{"formula": "PdNi3", "sg": "No. 65", "xc": "PW91", "D(E) averaged from about 0.2 eV below to about 0.2 eV above E_F [states/eV per atom]": 1.672, "spin polarisation near the Fermi level [%]": -80.95, "max. atomic spin moment m_s [μ_B]": 0.738}
{"formula": "rhombohedral AgBiSe2", "sg": "R-3m", "xc": "GLLB-SC", "theoretical lowest direct band-gap energy E_dir [eV]": 1.412}
{"formula": "BiMnO2S", "sg": "No. 42", "xc": "DFT-PBEsol", "total magnetic moment per atom [μB/atom]": 0.0}
{"formula": "CoNiSi4", "sg": "No. 166", "case": "under 2.5 GPa pressure", "xc": "rev-vdW-DF2", "D(E) averaged from about 0.2 eV below to about 0.2 eV above E_F [states/eV per atom]": 0.186}